Computed values

r²SCAN+SOC predicts that hexagonal Mg$_4$IrRhGe$_2$ (P$\bar{6}$m2, #187) (remark: doubtful) has an average DOS within approximately ±0.4 eV of the Fermi level of 0.277 states/eV per atom.
HSEsol gives monoclinic Na$_2$LaSbTe$_4$ (P2/m, #10) an atomic volume of 32.3 Å3/atom.
AM05 gives the (110) surface of TaPt2 (I4/mmm) (11.9 Å film) (remark: doubtful: it includes the strain energy of another functional's geometry) a surface energy of 2.22 J/m^2.
DFT (LDA) predicts that a sheet of orthorhombic WMoSSe$_3$ (Pmc2$_1$, #26) (1L) (remark: doubtful: it includes the strain energy of another functional's geometry) has a formation energy from the elements of -0.73 eV/atom.
mBEEF gives the (100) tetragonal ordered Sr$_{0.8}$Ca$_{0.2}$S surface (I4/mmm, #139) (thickness t = 8.4 Å) an ionisation energy of 4.60 eV.
r²SCAN+SOC gives the (101) tetragonal Hf$_4$SiP surface (P4/mcc, #124) (thickness t = 4.0 Å) an average DOS within approximately ±0.2 eV of the Fermi level of 0.686 states/eV per atom.
rMGGAC gives Co-site vanadium (6-fold site) in cubic Hf$_4$Co$_7$Ge$_6$ (Im$\bar{3}$m, #229) (7.14% V doping) an average DOS within approximately ±0.4 eV of the Fermi level of 0.473 states/eV per atom.
PBE0-1/3 predicts that a neutral Mg antisite on the Cu site (MgCu) in trigonal MgH$_6$Cu$_3$O$_6$Cl$_2$ (P$\bar{3}$m1, #164) (36 atoms/cell) has a computed electronic gap between occupied and empty levels of 5.980 eV, a cell spin magnetic moment of 5 μ_B and a largest atomic spin magnetic moment of 0.782 μ_B.
hybrid DFT (HSE06) gives a neutral Si vacancy (VSi) (site 1 of 3) in tetragonal Sr$_2$Pt$_3$PdSi$_4$ (P$\bar{4}$m2, #115) (30 atoms/cell) an average DOS within approximately ±0.4 eV of the Fermi level of 0.425 states/eV per atom.
r²SCAN+D3(BJ) gives a sheet of rhombohedral hafnium ditelluride (HfTe$_2$) (R$\bar{3}$m, #166) (1L) an average DOS within approximately ±0.2 eV of the Fermi level of 0.192 states/eV per atom.
DFT (r2SCAN) gives the (100) orthorhombic Ag$_5$Se$_2$S surface (Imm2, #44) (thickness t = 4.4 Å) (remark: doubtful: it includes the strain energy of another functional's geometry) a surface energy of 0.15 J/m^2.
r²SCAN+D3(BJ)-ATM gives La substituting for Ba in BaSr (P63/mmc) (1 in 18) a substitutional energy of 0.63 eV.
PBEsol+DMFT predicts that N-site C (CN) (site 2 of 8) in trigonal Hf$_3$Zr$_4$TiN$_8$ (P3m1, #156) (12.5% C doping) has a maximum long-time d-shell magnetic moment in the paramagnetic phase of 0.064 μ_B and a largest unscreened (instantaneous) d-shell local moment of 1.393 μ_B.
DFT (PBEsol) gives the (101) tetragonal HfMo$_2$Ga$_2$ surface (P4/mbm, #127) (thickness t = 10.6 Å) a vacuum work function of 3.83 eV.
r²SCAN+D3(BJ) gives N-site C (CN) in rhombohedral Ca$_4$N$_2$ClI (R$\bar{3}$m, #166) (substituted fraction x = 1/8) a computed maximum gap around the Fermi energy of 1.547 eV and a computed electronic gap between occupied and empty levels of 0.000 eV.
r²SCAN-L predicts that a neutral Au vacancy (VAu) (site 4 of 4) in trigonal AuAgIn (P3m1, #156) (48 atoms/cell) (remark: doubtful) has an average DOS within approximately ±0.4 eV of the Fermi level of 0.291 states/eV per atom.